Simulation summary

r²SCAN+D3(BJ) gives Au3 Pd4 Sn2 (010) (C2/m, monoclinic) (thickness t = 4.1 Å) an electron work function of 4.81 eV.
HSEsol gives a neutral Pd vacancy (next to 3 Tl and 6 Y) in YPdTl (P31m) (27-atom cell) an electronic density of states near the Fermi level (within about 0.4 eV) of 0.503 states/eV per atom.
r2SCAN predicts that Ta substituting for Mo in a sheet of Mg1 Mo1 O6 Te1 (1-in-4 replacement) has a total magnetic moment per cell of 1 μ_B and a largest local spin magnetic moment μ_spin of 0.220 μ_B.
MACE-MPA-0 (machine-learned potential) gives Ca1 Ga2 Pt1 Rh1 (100) (P4/nmm, tetragonal) (thickness t = 8.5 Å) a specific surface energy of 1.07 J/m2.
PBEsol predicts that Cl substituting for S (site 3 of 3) in Ba6 Pt1 S5 (C2/m, monoclinic) (1-in-15 replacement) has a calculated max. energy gap near EF of 2.365 eV and a calculated energy gap between occupied and unoccupied states of 0.000 eV.
PBEsol predicts that C2 Mn1 Y1 (P63/mmc, hexagonal) has an electronic density of states near the Fermi level (within about 0.4 eV) of 0.532 states/eV per atom, a spin polarization around the Fermi energy of 12.46 % and a largest local spin magnetic moment μ_spin of 1.643 μ_B.
HSE06+SOC gives P substituting for O in F1 H1 Mg1 O1 (Pnma, orthorhombic) (1-in-8 replacement) a calculated max. energy gap near EF of 1.789 eV, a calculated energy gap between occupied and unoccupied states of 1.789 eV, a total magnetic moment per cell of 1 μ_B, a largest local spin magnetic moment μ_spin of 0.380 μ_B and a largest absolute orbital contribution to an atom's magnetic moment of 0.007 μ_B.
HSE06 predicts that Ag2 Al1 (010) (P21/m, monoclinic) (thickness t = 6.0 Å) has an electron work function of 4.10 eV.
PBEsol gives Sn substituting for As in In4P3As (Pmm2) (1 in 4) a substitution energy of 1.49 eV.
rVV10 gives a 2D form of B1 Ga1 N1 P1 (C2/m, monoclinic) (2L) a calculated band gap of 1.50 eV.
r2SCAN gives Li substituting for Ag in Ag1 Ga2 La1 Rh1 (Cmme, orthorhombic) (1-in-6 replacement) a substitution energy of 0.06 eV.
PBEsol gives AgInTe2 (I-42d) a bulk elastic modulus of 44 GPa. When AgInTe2 (I-42d) is measured, the bulk modulus is 29.6 GPa (chalcopyrite).
r²SCAN+D3(BJ) gives a neutral missing Hf atom (site 3 of 3) in Hf3 S7 Se1 Ta1 (P3m1, trigonal) (calculated in a cell of 36 atoms) an electronic density of states near the Fermi level (within about 0.4 eV) of 0.291 states/eV per atom.
PBEsol gives the (010) surface of Y4Co4Ga (C2/m) (4.0 Å film) (remark: doubtful) an electronic density of states near the Fermi level (within about 0.2 eV) of 1.324 states/eV per atom.
PET-OMat-S (machine-learned potential) predicts that Au substituting for Pd (site 1 of 2) in palladium(II) hexafluoropalladate(IV) (P321, trigonal) (1-in-9 replacement) has a substitution energy of 1.07 eV.
rVV10 gives a sheet of ZrBrCl (R3m) (1 layer) (remark: doubtful) a CBM depth below vacuum of 3.37 eV.